Simulation summary

Formula	Symmetry	Theory	Result
CaIrIn6	P4/mmm	DFT-r2SCAN	real relative permittivity (n² − k²) at 633 nm 3.2; absorptive part ε2 of the complex permittivity for 633 nm light 24
BaIr2SnSb	P21/m	DFT-r2SCAN	average Bader charge of Ba 1.29 e; average Bader charge of Ir -1.07 e; average Bader charge of Sn 0.51 e; average Bader charge of Sb 0.35 e